dried amorphous SiO₂ surface with strained, exposed Si and a free OH density of 1.4 nm⁻², Cl atom (in Cl5Ta; bonded to Ta; Cl-Ta 2.32 Å; one of 3 alike) of reacted TaCl5 (inserted into a surface Si-O bond), surface concentration Γ = 0.69 nm⁻² by r2SCAN ΔSCF on r2SCAN+rVV10 geometries (remark: its lab check passed, but had no case like this; one small patch, and a learned potential made the glass; the surface is metastable, as it has a lower form; other products may be lower) -> Cl 2p3/2 BE (vs. E_vac of the adsorbate-free surface, one-point calibration to experiment) 204.45 eV
reaction [Ag(H₂O)₅]⁺ + C₂H₈N₂ ⇌ [Ag(C₂H₈N₂)(H₂O)₂]⁺ + 3 H₂O in water, ligand, in any protonation state: ethylenediamine by DLPNO-CCSD(T)/CBS//B3LYP-D4 plus ωB97M-V/SMD solvation with no outer waters (remark: the same calculation in ωB97M-V/SMD missed its lab check; the method's mean absolute error on like measurements is 9.5 log units; a structure keeps a stray imaginary mode) -> decadic logarithm of the complexation constant at 25 °C 10.5
the reaction AlH(CH3)2* + Ti(CH3)Cl3* → AlH(CH3)2Cl* + Ti(CH3)Cl2* on Al-terminated γ-TiAl(110) by harmonic transition-state theory on r2SCAN+rVV10//rev-vdW-DF2 (remark: the same calculation in rev-vdW-DF2 missed its lab check on barriers; the slab's lower magnetic state isn't used) -> base-10 logarithm of the per-site forward rate constant in s⁻¹ at 200 °C and unit coverages 0.7, base-10 logarithm of the per-site forward rate constant in s⁻¹ at 300 °C and unit coverages 2.9, base-10 logarithm of the per-site forward rate constant in s⁻¹ at 400 °C and unit coverages 4.4
interstitial H in the subsurface of Al/Ir-terminated IrAl(110), adsorbate density 9.8 H nm⁻² (5/cell), lowest-energy subsurface position of the weakest-bound atom for depths down to 2.15 Å, remaining adsorbates on the surface by rev-vdW-DF2 -> H vibrational frequency (lowest of three modes, frozen lattice) 973 cm^-1, median of the three hydrogen vibration frequencies in the rigid-lattice approximation 1062 cm^-1, frozen-host frequency of the hardest of the three vibrational modes of the hydrogen atom 1270 cm^-1
Ce-alloyed polar Pca2₁ Hf₀.₅Zr₀.₅O₂ with Ce on 6.25% of cation sites, ε_xx = ε_yy = -1% referred to the polar phase's (001) plane, this phase's own lowest-energy orientation, one SQS realization, Hf₁₅Zr₁₅Ce₂O₆₄ by r2SCAN (remark: not checked against measurements) -> pseudocubic short-axis length 5.028 Å, intermediate pseudocubic lattice parameter 5.140 Å, longest pseudocubic axis 5.233 Å
Rh(cod) adsorbed on Rh(211), cod: 1,5-cyclooctadiene by rev-vdW-DF2 -> net Bader charge of the adsorbate 0.16 e, change in work function due to adsorption of one adsorbate per 1.07 nm² -0.93 eV, ω_max of the adsorbate (harmonic) 2987 cm^-1
GeH₃⁻ formation from Ta(GeH₃)Cl₄ by gas-phase DEA with loss of neutral TaCl₄ by r2SCAN-D4//ωB97X-D3(BJ) (remark: not checked against measurements) -> minimum energy thermochemically required for the reaction at 0 K 0.22 eV
non-polar orthorhombic (Pbcn) HfO2 with Al on 12.5% of the cation sites and compensating vacancies on 3.12% of the O sites, with the dopants clustered on neighbouring sites, Hf₂₈Al₄O₆₂ periodic cell, no epitaxial constraint, relaxed lattice by r2SCAN+rVV10 -> average AIM (Bader) charge of Al 2.58 e, average AIM (Bader) charge of Hf 2.73 e, average AIM (Bader) charge of O -1.40 e
C in Fd3̄m, Hᵢ, spin magnetic moments of 0 and 1 μB in charge states +1 and 0, respectively by r2SCAN + one-dimensional multiphonon theory with HSE06 coupling (remark: from an extrapolated curve; other routes probably dominate; such values missed their lab check badly, and real capture can be far faster) -> direct nonradiative multiphonon electron capture cross section at T = 300 K, initial charge state +1 9.7e-24 cm²
loss of one I atom from adsorbed AlH₂I to the Al/Rh-terminated RhAl(110) surface, leaving AlH₂* and I* by RPBE//rev-vdW-DF2 (remark: the barrier may be far too high, as the path may not begin at the reactant's lowest pose; the saddle is mainly another motion than the bond's breaking) -> transition-state energy relative to the gas-phase reactant -1.94 eV
amorphous In-Ga-Zn oxide (In:Ga:Zn = 5:1:6), O atom (bonded to 1 In, 1 Ga and 2 Zn; 3.08 Å from the defect) at interstitial H (charge +1; as a hydroxyl; nearest metals Zn at 2.6 Å, Zn at 2.6 Å, In at 2.6 Å, Zn at 2.8 Å and Zn at 2.8 Å) by r2SCAN (remark: not checked against measurements; a learned potential made the glass; includes a lasting rearrangement of the glass; without the cell's charged background, about 0.2 eV higher per unit of positive charge; with the core hole its sign may differ) -> initial-state O 1s core-level binding energy shift relative to the O average in the defect-free film 0.40 eV, initial-state O 1s core-level binding energy shift relative to the same atom in the defect-free structure 0.04 eV
dissociation of adsorbed COH into CO* and H* on Al-terminated θ-CuAl₂(001) by harmonic transition-state theory on rev-vdW-DF2 (remark: this method missed its lab check on barriers) -> log10(k_f/s⁻¹) at 200 °C 4.1, log10(k_f/s⁻¹) at 300 °C 5.5, log10(k_f/s⁻¹) at 400 °C 6.5, lg(k_rev/s⁻¹) at 300 °C, site-normalised, unit coverages 3.1
ordered Hf₀.₅Zr₀.₅O₂ in P2₁, C_{Hf}, alloy with ordered site occupancies by r2SCAN -> Bader charge on C for defect charge state q = +4 2.32 e, Bader charge on C for defect charge state q = +3 2.33 e, Bader charge on C for defect charge state q = 0 2.33 e, Bader charge on C for defect charge state q = -2 1.20 e, Bader charge on C for defect charge state q = -3 0.68 e, Bader charge on C for defect charge state q = -4 0.27 e
gaseous FeF, name: iron monofluoride by PBE0-D3(BJ)//ωB97X-D3(BJ) (remark: not checked against measurements) -> vertical detachment energy of the anion 1.35 eV
the reaction cyclo[CH(SiCl)CHCHCHCH]* → cyclo[CH(Si)CHCHCHCH]* + Cl* on Si-terminated NiSi2(111) by harmonic transition-state theory on optB88-vdW//rev-vdW-DF2 (remark: the same calculation in rev-vdW-DF2 missed its lab check on barriers) -> log10(k_f/s⁻¹) at 200 °C 7.0, log10(k_f/s⁻¹) at 300 °C 8.0, log10(k_f/s⁻¹) at 400 °C 8.7, lg(k_rev/s⁻¹) at 300 °C, site-normalised, unit coverages 7.3
hexafluorobutadiene adsorbed on hydroxylated monoclinic HfO2(-111), with 2.3 terminal OH, 2.3 bridging OH and 2.3 H2O per nm², coverage 0.76 per nm², reacted: split into F (on Hf) and C4F5 (on O), 1 C-F bond opened by rev-vdW-DF2//r2SCAN+rVV10 (remark: not checked against measurements; other products may be lower) -> reaction energy for chemisorption from the gas, with reaction at the surface (negative = exothermic) -2.18 eV